Computed values

According to r²SCAN, Cd7Pt3 [Imm2] has a ΔH_f of -0.3 eV atom⁻¹.
According to HSE06+D3, Cu2S [P63/mmc] has a ΔH_f of -0.1 eV atom⁻¹. Measurements on it find a formation enthalpy of -19 kcal/mol (II, 298 K).
According to r²SCAN, GaPd4Pt4 [I4/mmm] has a ΔH_f of -0.2 eV atom⁻¹.
According to r²SCAN, H2Ni10Pt9 [R-3m] has a ΔH_f of -0.1 eV atom⁻¹.